DFT results

DD-PBE0 on r2SCAN geometries run on interstitial Zn in organosilicate glass (SiCOH), CH3/Si = 1/3, Fermi level in the centre of the gap (remark: not checked against measurements; the glass is a bond-switching model; no lower charge was tried) finished: preferred charge state = 0.00 e